DFT results

We ran HSE06 on r2SCAN geometries on an In atom (bonded to 5 O; 2.98 Å from the defect) at interstitial H (charge +1; as a hydroxyl; nearest metals Zn at 2.5 Å, In at 2.6 Å, Zn at 2.6 Å, In at 2.8 Å and In at 3.0 Å) in amorphous InGaZnO₄ with a low mass density of 4.75 g cm⁻³ (remark: such values missed their lab check, which had only other elements; a learned potential made the glass) and found that its ¹¹⁵In quadrupolar coupling constant C_Q is -122 MHz.
When an In atom (bonded to 5 O; 3.79 Å from the defect) at an O vacancy (charge 0; the missing O was bonded to 4 In; nearest metals In at 2.2 Å, In at 2.2 Å, In at 2.4 Å, In at 2.4 Å and In at 3.1 Å) in a-In–Ga–Zn–O with cation ratio In:Ga:Zn = 4:2:3 is calculated with r2SCAN meta-GGA (remark: such values missed their lab check, which had only other elements; a learned potential made the glass), the ¹¹⁵In quadrupolar coupling constant C_Q is -192 MHz and the electric-field-gradient (EFG) asymmetry η is 0.80.
When an In atom (bonded to 5 O; to 6 O without the defect; 2.69 Å from the defect) at an O vacancy (charge 0; the missing O was bonded to 2 In and 1 Zn; nearest metals In at 2.0 Å, Zn at 2.1 Å, In at 2.6 Å, In at 2.7 Å and Ga at 3.4 Å) in a-In–Ga–Zn–O with cation ratio In:Ga:Zn = 3:1:1 is calculated with LAK on r2SCAN geometries (remark: such values missed their lab check, which had only other elements; a learned potential made the glass; it may ionize in a larger cell), the ¹¹⁵In quadrupolar coupling constant C_Q is 160 MHz.
When an In atom (bonded to 6 O; 2.35 Å from the defect) at an O vacancy holding one H (charge -1; as H on metal; the missing O was bonded to 2 In and 2 Ga; nearest metals Ga at 1.8 Å, Ga at 2.2 Å, In at 2.3 Å, In at 2.3 Å and Ga at 3.4 Å) in a-In–Ga–Zn–O with cation ratio In:Ga:Zn = 4:1:1 is calculated with HSE06 on r2SCAN geometries (remark: such values missed their lab check, which had only other elements; a learned potential made the glass; the structure isn't a minimum in HSE06; it may ionize in a larger cell; metals trap two of the electrons, and in HSE06 such forms are almost never as stable as charge +1), the ¹¹⁵In quadrupolar coupling constant C_Q is -73 MHz.
We ran LAK on r2SCAN geometries on an In atom (with a share of the trapped electrons; neighbours O at 2.12, 2.13, 2.17, 2.23 and 2.28 Å; nearest metal Zn at 2.82 Å; 2.1 Å from the defect) at an O vacancy (charge 0; the missing O was bonded to 3 In and 1 Zn; nearest metals Zn at 1.9 Å, In at 2.1 Å, In at 2.2 Å, In at 2.7 Å and Zn at 3.3 Å) in In-Zn-O in the amorphous phase (In:Zn at. ratio 1:1) (remark: such values missed their lab check, which had only other elements; a learned potential made the glass; the structure isn't a minimum in HSE06; it may ionize in a larger cell) and found that its ¹¹⁵In quadrupolar coupling constant C_Q is 113 MHz and its electric-field-gradient (EFG) asymmetry η is 0.50.
We ran r2SCAN meta-GGA on an In atom (with a share of the trapped electrons; neighbours O at 2.06, 2.17, 2.30 and 2.39 Å; nearest metal In at 2.92 Å; 1.68 Å from the defect) at an O vacancy (charge 0; the missing O was bonded to 3 In and 1 Zn; nearest metals In at 1.7 Å, In at 1.8 Å, In at 2.7 Å, Zn at 2.7 Å and In at 3.6 Å) in a-In–Ga–Zn–O with cation ratio In:Ga:Zn = 5:1:3 (remark: such values missed their lab check, which had only other elements; a learned potential made the glass; the sign means little, as η is near 1) and found that its ¹¹⁵In quadrupolar coupling constant C_Q is 242 MHz and its electric-field-gradient (EFG) asymmetry η is 0.99.
We ran LAK on r2SCAN geometries on an In atom (bonded to 6 O at 2.08 to 2.56 Å) in In-Zn-O in the amorphous phase (In:Zn at. ratio 2:1) (pristine structure from quench run 1) (remark: such values missed their lab check, which had only other elements; a learned potential made the glass; the sign means little, as η is near 1) and found that its ¹¹⁵In quadrupolar coupling constant C_Q is 210 MHz.
When an In atom (bonded to 5 O; 3.57 Å from the defect) at an O vacancy (charge +2; the missing O was bonded to 1 In and 3 Zn; nearest metals Zn at 2.0 Å, In at 2.3 Å, Zn at 2.4 Å, Zn at 2.5 Å and In at 3.6 Å) in a-In–Ga–Zn–O with cation ratio In:Ga:Zn = 5:1:6 is calculated with r2SCAN meta-GGA (remark: such values missed their lab check, which had only other elements; a learned potential made the glass), the ¹¹⁵In quadrupolar coupling constant C_Q is -75 MHz and the electric-field-gradient (EFG) asymmetry η is 0.83.
When an In atom (bonded to 5 O; 3.48 Å from the defect) at interstitial H (charge +1; as a hydroxyl; nearest metals Ga at 2.4 Å, In at 2.7 Å, In at 2.8 Å, Ga at 2.9 Å and Zn at 3.0 Å) in a-In–Ga–Zn–O with cation ratio In:Ga:Zn = 2:1:1 is calculated with LAK on r2SCAN geometries (remark: such values missed their lab check, which had only other elements; a learned potential made the glass), the ¹¹⁵In quadrupolar coupling constant C_Q is 252 MHz.
When an In atom (bonded to 5 O; 2.27 Å from the defect) at an O vacancy (charge +2; the missing O was bonded to 1 In and 2 Ga; nearest metals Ga at 2.3 Å, In at 2.3 Å, Ga at 2.8 Å, Ga at 3.2 Å and Ga at 3.2 Å) in a-In–Ga–Zn–O with cation ratio In:Ga:Zn = 1:3:2 is calculated with HSE06 on r2SCAN geometries (remark: such values missed their lab check, which had only other elements; a learned potential made the glass), the ¹¹⁵In quadrupolar coupling constant C_Q is -170 MHz.
We ran LAK on r2SCAN geometries on an In atom (bonded to 5 O; 3.48 Å from the defect) at an O vacancy (charge 0; the missing O was bonded to 1 In, 2 Ga and 1 Zn; nearest metals Ga at 1.6 Å, In at 1.6 Å, Zn at 1.9 Å, Ga at 3.2 Å and Ga at 3.2 Å) in a-In–Ga–Zn–O with cation ratio In:Ga:Zn = 1:2:1 (remark: such values missed their lab check, which had only other elements; a learned potential made the glass; includes a lasting rearrangement of the glass; the sign means little, as η is near 1) and found that its ¹¹⁵In quadrupolar coupling constant C_Q is 243 MHz.
We ran LAK on r2SCAN geometries on an In atom (with a share of the trapped electrons; neighbours O at 2.08, 2.09 and 2.14 Å; nearest metal Zn at 2.77 Å; 1.24 Å from the defect) at an O vacancy (charge 0; the missing O was bonded to 3 In and 1 Zn; nearest metals In at 1.2 Å, Zn at 2.1 Å, In at 2.3 Å, In at 3.1 Å and In at 3.2 Å) in In-Zn-O in the amorphous phase (In:Zn at. ratio 1:2) (remark: such values missed their lab check, which had only other elements; a learned potential made the glass; the structure isn't a minimum in HSE06) and found that its ¹¹⁵In quadrupolar coupling constant C_Q is -176 MHz and its electric-field-gradient (EFG) asymmetry η is 0.66.